Calculations on the reaction O-SiH3* + HCOOH → O-SiH2(O2CH)* + H2 (co-reactant's ligand exchange; following O-H* + SiH3(NiPr2) → O-SiH3* + HNiPr2; the grafted Si is bonded to one O of the surface) on (101) surface of α-cristobalite SiO2 with 4.9 Q³ silanols per nm² (in-plane supercell area of 1.63 nm²) with transition-state theory on HSE06-D3(BJ)//r2SCAN+rVV10 (remark: r2SCAN+rVV10 missed its lab check on barriers) yield a log_10 r for barrier crossing from the gas phase (r in s⁻¹ per unoccupied site, p = 1 Torr, T = 100 °C) of -7.6, a log_10 r for barrier crossing from the gas phase (r in s⁻¹ per unoccupied site, p = 1 Torr, T = 200 °C) of -6.0, a log_10 r for barrier crossing from the gas phase (r in s⁻¹ per unoccupied site, p = 1 Torr, T = 300 °C) of -4.9, a log_10 r for barrier crossing from the gas phase (r in s⁻¹ per unoccupied site, p = 1 Torr, T = 400 °C) of -4.2, a log10(kf/s⁻¹) at 100 °C starting from the adsorbed pre-reaction complex of -5.7 and a log10(kf/s⁻¹) at 200 °C starting from the adsorbed pre-reaction complex of -2.1. Calculations on the reaction Si3H8(g) + H* → Si2H5* + SiH4(g) (exchange with a surface group; the molecule's Si atom gives one of its own H atoms to the leaving group, and takes the surface's) at a surface Si atom on Si(111) with hydrogen termination (in-plane supercell area of 1.15 nm²) with transition-state theory on rev-vdW-DF2//r2SCAN+rVV10 (remark: not checked against measurements) yield a log_10 r for barrier crossing from the gas phase (r in s⁻¹ per unoccupied site, p = 1 Torr, T = 400 °C) of -8.2, a log_10 r for barrier crossing from the gas phase (r in s⁻¹ per unoccupied site, p = 1 Torr, T = 600 °C) of -5.9, a log_10 r for barrier crossing from the gas phase (r in s⁻¹ per unoccupied site, p = 1 Torr, T = 800 °C) of -4.5, a log_10 r for barrier crossing from the gas phase (r in s⁻¹ per unoccupied site, p = 1 Torr, T = 1000 °C) of -3.4, a log10(kf/s⁻¹) at 400 °C starting from the adsorbed pre-reaction complex of 0.4 and a log10(kf/s⁻¹) at 600 °C starting from the adsorbed pre-reaction complex of 3.0. Calculations on the reaction H2 → H* + H* (dissociative adsorption) on pristine GaAs(110) surface (A = 1.35 nm² per surface cell) with transition-state theory on rev-vdW-DF2//r2SCAN+rVV10 (remark: r2SCAN+rVV10 missed its lab check on barriers) yield a lg(r/s⁻¹) per free surface site, gas → TS, 1 Torr, 100 °C of -13.1, a lg(r/s⁻¹) per free surface site, gas → TS, 1 Torr, 200 °C of -9.6, a lg(r/s⁻¹) per free surface site, gas → TS, 1 Torr, 300 °C of -7.2 and a lg(r/s⁻¹) per free surface site, gas → TS, 1 Torr, 400 °C of -5.6. Calculations on the reaction NH2* + H2S → SH* + NH3 (surface group's replacement) on amorphous Si2N2O with 1.7 NH2, 3.4 OH and 3.4 NH per nm² (in-plane supercell area of 1.18 nm²) with transition-state theory on RPBE//r2SCAN+rVV10 (remark: not checked against measurements; a higher saddle may lie on the way; its edge-sharing tetrahedra may be unusually reactive; one patch of a glass that a learned potential made) yield a log_10 r for barrier crossing from the gas phase (r in s⁻¹ per unoccupied site, p = 1 Torr, T = 100 °C) of -10.4, a log_10 r for barrier crossing from the gas phase (r in s⁻¹ per unoccupied site, p = 1 Torr, T = 200 °C) of -7.9, a log_10 r for barrier crossing from the gas phase (r in s⁻¹ per unoccupied site, p = 1 Torr, T = 300 °C) of -6.2 and a log_10 r for barrier crossing from the gas phase (r in s⁻¹ per unoccupied site, p = 1 Torr, T = 400 °C) of -5.1. Calculations on the etch step (*Ge)SiHCl2 + H2O(g) → *GeH + SiHCl2(OH)(g) (H2O breaking the last Si-Ge back bond) on Ge(111) with a monolayer of H (one on each outermost Ge atom) (simulation cell of 1.25 nm²) with transition-state theory on HSE06-D3(BJ)//r2SCAN+rVV10 (remark: r2SCAN+rVV10 missed its lab check on barriers) yield a common logarithm of the rate in s⁻¹ per empty site for crossing the barrier from the gas at 1 Torr and 25 °C of -18.7, a common logarithm of the rate in s⁻¹ per empty site for crossing the barrier from the gas at 1 Torr and 250 °C of -9.8, a common logarithm of the rate in s⁻¹ per empty site for crossing the barrier from the gas at 1 Torr and 600 °C of -5.0, a log₁₀[k(25 °C)/s⁻¹] for reaction from the adsorbed complex of -12.6 and a log₁₀[k(250 °C)/s⁻¹] for reaction from the adsorbed complex of -2.8. With transition-state theory on HSE06-D3(BJ)//r2SCAN+rVV10, we obtain for the reaction C3H8(g) → CH(CH3)2* + H* (dissociative adsorption; CH(CH3)2 goes to the In adatom and H to the In rest atom) at an adatom and the nearest rest atom (bare In and bare In) on clean InN(0001)-(2×2) with In adatoms (A = 1.30 nm² per surface cell) (remark: r2SCAN+rVV10 missed its lab check on barriers; the path was followed in a higher electronic state) a lg(r/s⁻¹) per free surface site, gas → TS, 1 Torr, 400 °C of -7.7, a lg(r/s⁻¹) per free surface site, gas → TS, 1 Torr, 550 °C of -6.0 and a lg(r/s⁻¹) per free surface site, gas → TS, 1 Torr, 700 °C of -4.7. With transition-state theory on RPBE//r2SCAN+rVV10, we obtain for the ligand transfer F* + GaCl3 → Cl* + GaFCl2, which hands Cl to a top Zr atom (originally bonded to 6 F) on β-phase ZrF4(100) (surface area of 1.54 nm² per cell) (remark: r2SCAN+rVV10 missed its lab check on barriers; a higher saddle may lie on the way; the products lie above the transition state) a log10 of the pseudo-first-order rate constant in s⁻¹ per free site, from the gas at 1 Torr and 150 °C of -9.1, a log10 of the pseudo-first-order rate constant in s⁻¹ per free site, from the gas at 1 Torr and 250 °C of -7.4 and a log10 of the pseudo-first-order rate constant in s⁻¹ per free site, from the gas at 1 Torr and 350 °C of -6.2. With transition-state theory on ωB97M-V//r2SCAN+rVV10, we obtain for the ligand transfer F* + TiCl4 → Cl* + TiFCl3, which hands Cl to a top Al atom (originally bonded to 3 O and 3 F; already with 1 Cl in place of as many F) on fluorinated alpha-Al2O3(0001), 15.3 F/nm² (surface area of 1.37 nm² per cell) (remark: r2SCAN+rVV10 missed its lab check on barriers; a higher saddle may lie on the way; a surface atom is also pulled from its site; the products lie above the transition state) a log10 of the pseudo-first-order rate constant in s⁻¹ per free site, from the gas at 1 Torr and 150 °C of -18.8, a log10 of the pseudo-first-order rate constant in s⁻¹ per free site, from the gas at 1 Torr and 250 °C of -14.7, a log10 of the pseudo-first-order rate constant in s⁻¹ per free site, from the gas at 1 Torr and 350 °C of -11.8, a log10 of the rate coefficient in s⁻¹ for crossing the activation barrier from the adsorbed state, 150 °C of -11.8, a log10 of the rate coefficient in s⁻¹ for crossing the activation barrier from the adsorbed state, 250 °C of -7.0 and a log10 of the rate coefficient in s⁻¹ for crossing the activation barrier from the adsorbed state, 350 °C of -3.7. With transition-state theory on rev-vdW-DF2//r2SCAN+rVV10, we obtain for the etch step (*Ge)2(*SiH)Ge• + CHF3(g) → (*Ge)2(*SiH)GeF + CHF2(g) (the dangling bond taking F from CHF3) on Si0.5Ge0.5(100)-2×1 with one H saturating the dangling bond of each dimer atom (simulation cell of 1.22 nm²) (remark: r2SCAN+rVV10 missed its lab check on barriers; one random arrangement of the alloy; semilocal DFT tends to lower or remove radicals' barriers) a common logarithm of the rate in s⁻¹ per empty site for crossing the barrier from the gas at 1 Torr and 25 °C of -14.5, a common logarithm of the rate in s⁻¹ per empty site for crossing the barrier from the gas at 1 Torr and 250 °C of -6.9, a common logarithm of the rate in s⁻¹ per empty site for crossing the barrier from the gas at 1 Torr and 600 °C of -2.6, a log₁₀[k(25 °C)/s⁻¹] for reaction from the adsorbed complex of -6.7 and a log₁₀[k(250 °C)/s⁻¹] for reaction from the adsorbed complex of 1.7. With transition-state theory on r2SCAN+rVV10, we obtain for the reaction N2H4(g) → NH2* + NH2* (dissociative adsorption; NH2 goes to the Ga atom and NH2 to the N atom) at two top atoms that face each other across a trough (bare Ga and bare N) on clean GaN(10-10) surface (A = 1.32 nm² per surface cell) (remark: this method missed its lab check on barriers) a lg(r/s⁻¹) per free surface site, gas → TS, 1 Torr, 700 °C of 0.7, a lg(r/s⁻¹) per free surface site, gas → TS, 1 Torr, 900 °C of 1.0, a lg(r/s⁻¹) per free surface site, gas → TS, 1 Torr, 1100 °C of 1.3, a lg(k/s⁻¹), adsorbed state → TS, at 700 °C of 2.1, a lg(k/s⁻¹), adsorbed state → TS, at 900 °C of 4.3 and a lg(k/s⁻¹), adsorbed state → TS, at 1100 °C of 5.8.